Simulation summary

[GGA-PBEsol] Pt₄Cu₅ (1 0 0) [#139], 15.8 Å film: E_vac − EF = 4.91 eV
[PET-OMat-S (machine-learned potential)] SrAgCuSi₂ [#119], zinc-for-silicon substitution (ZnSi), 1 in 10: energy of substitution = 0.43 eV
[vdW-DF-cx] Ni6CuAl5 [Immm] (remark: doubtful: it includes the strain energy of another functional's geometry): ΔHf = -0.57 eV atom⁻¹
[r²SCAN+D3(BJ)] PbCdI₄ [#12], bismuth-for-cadmium substitution (BiCd), 1 in 6: cell length a = 15.89 Å, cell parameter along the b axis = 4.446 Å, length of lattice vector c = 7.777 Å, mean dopant–neighbour distance over the 6 closest atoms = 3.232 Å, per-atom volume change ΔV/V0 = 0.990 %
[PBEsol+DMFT] Hf₅CrN₆ [#10], neutral native nitrogen interstitial (Nᵢ), 24-atom cell: maximum PM-phase persistent d-shell moment = 1.635 μB, highest instantaneous on-site magnetic moment of the d electrons = 2.317 μB
[MACE-MPA-0 (machine-learned potential)] ZnCdSn2O6 [R3]: polycrystalline shear modulus in the Voigt-Reuss-Hill approximation = 69.61 GPa, Hill-averaged Young's modulus = 182.5 GPa, frequency of the highest optical mode at Γ in the computed cell = 663.0 1/cm, ΔE_mix vs. R3c ZnSnO₃ and R3c CdSnO₃ = 9.428 meV per atom, ν_VRH = 0.311, longitudinal acoustic velocity (polycrystalline average) = 6.066 km s⁻¹
[GGA-PBEsol] CsLiCd3O4 [Cm], (010) surface, 3.7 Å film: ionization potential = 3.45 eV
[PBEsol+SOC] Cs2NiBr5 [I4mm], (100) surface, 7.5 Å film: total magnetic moment per atom = 0.12 μ_B/atom
[GGA-PBEsol] AgGa₄Al₃ [#2], neutral gallium monovacancy (VGa) (12-fold site), 32-atom cell: DOS near EF (about ±0.4 eV) = 0.401 states/eV per atom
[GGA-PBEsol] Au4Cu2Zn3 [C2/m]: bulk modulus K = 149 GPa
[r²SCAN+D3(BJ)] Ta₂Pt₃S₂Se₈ [#2], antimony-for-tantalum substitution (SbTa), 1 in 4: energy of substitution = 2.46 eV
[HSE06 hybrid DFT] Hf₄NbC₂N₃ (0 1 0) [#8], 6.8 Å film: calculated bandgap = 0.00 eV
[DFT-LDA] PdAu₁₄In [#38], neutral interstitial hydrogen atom (Hᵢ), 32-atom cell: DOS near EF (about ±0.4 eV) = 0.285 states/eV per atom
[r2SCAN meta-GGA] Sc₄Y₄As₄Bi₃Sb [#160]: ΔE_mix vs. R3m ScYAsSb and R3m ScYAsBi = 0.860 meV per atom
[HSE06 hybrid DFT] ZrAu₂Al [#225], hafnium-for-zirconium substitution (HfZr), 1 in 8: energy of substitution = 0.21 eV
[HSE06 hybrid DFT] AgInSeTe [#160]: DOS near EF (about ±0.2 eV) = 0.188 states/eV per atom, average vF = 3.175 10⁵ m/s
[PET-OMat-S (machine-learned potential)] CoNi₂Cu₅ [#160]: bulk modulus K = 163 GPa
[GGA-PBEsol] TaIr₂ [#2]: DOS near EF (about ±0.4 eV) = 0.621 states/eV per atom
[HSE06 hybrid DFT] Hf₃RuPd₂ (1 1 0) [#123], 4.5 Å film: DOS near EF (about ±0.2 eV) = 0.614 states/eV per atom
[SOGGA] CaRuO₄ [#141]: largest atomic spin magnetic moment = 0.976 μB
[GGA-PBEsol] USb (1 1 0) [#221], 7.8 Å film: calculated bandgap = 0.00 eV; vs experimental value: bulk USb (NaCl type, Fm-3m): band gap 0 eV (metallic, no gap)
[OFR2] Ni3Si [Pm-3m], Ir substituting for Ni, 1 in 24 (remark: doubtful: it includes the strain energy of another functional's geometry): energy of substitution = 0.47 eV
[DFT-LDA] MnAsSe (0 0 1) [#14], 10.7 Å film: E_vac − EF = 5.04 eV
[v2-sregTM] MnPd₁₄Ga [#123], cadmium-for-palladium substitution (CdPd) (site 2 of 5), 1 in 28: DOS near EF (about ±0.4 eV) = 1.020 states/eV per atom, electron spin polarization in an energy window around EF = -4.80 %, largest atomic spin magnetic moment = 3.932 μB